Compound & Symmetry & Case & Method & Result & observed \\
\hline
VMoS4 & #187 & - & MS2 & density of states within about 0.2 eV of the Fermi energy 0.145 states/eV per atom; spin polarization ratio near the Fermi energy -51.56 %; highest spin moment of any atom 0.852 Bohr magnetons & - \\
GaAuScHf & #216 & - & LDA (VWN) & density of states within about 0.2 eV of the Fermi energy 1.270 states/eV per atom; ⟨v_F⟩ 2.040 10⁵ m/s & - \\
TaRuIrCo & Pmmm & +0.8% uniaxial strain along [100] & WC & density of states within about 0.2 eV of the Fermi energy 0.882 states/eV per atom; ⟨v_F⟩ 3.838 10⁵ m/s & - \\
CsCl-type RhMn & - & - & GGA-PBE & density of states within about 0.2 eV of the Fermi energy 0.818 states/eV per atom; spin polarization ratio near the Fermi energy 79.68 %; VRH shear modulus G 85.90 GPa; modulus of elasticity (Hill average) 223.0 GPa; elastic stiffness c11 266.3 GPa; elastic stiffness c12 142.5 GPa & - \\
MgCuSe2 & #160 & - & r²SCAN & density of states within about 0.2 eV of the Fermi energy 0.597 states/eV per atom; ⟨v_F⟩ 3.517 10⁵ m/s & - \\
GaBSb2 & #160 & - & GGA-PBEsol & density of states within about 0.2 eV of the Fermi energy 0.067 states/eV per atom & - \\
WMoP3Bi & Cm & - & GGA-PBEsol & density of states within about 0.2 eV of the Fermi energy 0.201 states/eV per atom & - \\
Ga2Pt2TiSr & #44 & at 0.5 gigapascals & r²SCAN & density of states within about 0.2 eV of the Fermi energy 0.671 states/eV per atom & - \\
GaInSbAs & #160 & - & GGA-PBEsol & density of states within about 0.2 eV of the Fermi energy 0.109 states/eV per atom & - \\
W & Im-3m & - & LDA & density of states within about 0.2 eV of the Fermi energy 0.467 states/eV per atom; ⟨v_F⟩ 8.269 10⁵ m/s; VRH shear modulus G 159.9 GPa; modulus of elasticity (Hill average) 413.9 GPa; elastic stiffness c11 569.1 GPa; elastic stiffness c12 219.0 GPa & shear modulus 150 GPa (approximate), Young's modulus 410 GPa (bcc, 293 K), C11 523.3 GPa (single crystal, 298 K), C12 198 GPa (bcc, single crystal, 298 K) \\
GaAgK2H6 & #225 & at 3 gigapascals & revPBE+D3(BJ) & density of states within about 0.2 eV of the Fermi energy 0.094 states/eV per atom & - \\
D023 HfAl3 & I4/mmm & +3% biaxial strain in the (110) plane, other dimensions held & r²SCAN & density of states within about 0.2 eV of the Fermi energy 0.267 states/eV per atom; strain energy 26.07 meV atom⁻¹; average in-plane stress (tensile positive) 7.691 GPa & - \\